First-principles data

compound; space group; method; result
Sc4SbAs3; Cmmm; HSE06; computed band gap with SOC 0.00 eV
Zr3CoGa5; P-62m; r2SCAN; "EFG tensor eigenvalue Vzz for Zr -3.64 ×10²¹ V/m²; Zr quadrupolar asymmetry parameter ηQ 0.27; absolute value of eQV_zz/h at the zirconium nucleus 15.5 MHz; highest nuclear quadrupole resonance frequency of zirconium 4.58 MHz; EFG tensor eigenvalue Vzz for Co 1.49 ×10²¹ V/m²; Co quadrupolar asymmetry parameter ηQ 0.00"
NbVO4; I4_1md; r2SCAN+U; "electron effective mass for density of states calculations 6.2 m0; effective density of states for electrons at T = 300 K 3.9e+20 cm^-3; energy separation to the next conduction band of the same spin 0.06 eV; absolute energy difference between the majority- and minority-spin conduction band edges 0.45 eV; valence-band hole effective mass 5.3 m0; mdh* 9.1 m0"
Au3SnP7; P2_1/m; r2SCAN; "bulk-to-shear modulus ratio 1.86; longitudinal wave speed cL 4.74 km s⁻¹; shear wave velocity 2.65 km s⁻¹; vm 2.95 km s⁻¹; TD 327 K; κL,min 0.77 W/(m K)"
MgAu2Al3; Pmc2_1; r2SCAN; "free-carrier plasma frequency 5.67 eV; √⟨v_F²⟩ 9.43 ×10⁵ m/s; ρλ 15.6 ×10⁻¹⁶ Ω m²; lowest plasma frequency ωp 2.99 eV; largest principal value of ωp 6.97 eV; resistivity scaling figure of merit ρλ for the best axis 10.5 ×10⁻¹⁶ Ω m²"
LaBi3Fe4O12; Pm; r2SCAN+U; ΔEf -1.84 eV/atom
CaNiP2O7; P2_1/c; r2SCAN+U; "mh* along c 3.1 m0; mh* (∥ b) 4.8 m0; effective hole mass mh along the reciprocal axis a* 30 m0"
Cu2AuF8; P-1; HSE06; computed Eg 0.26 eV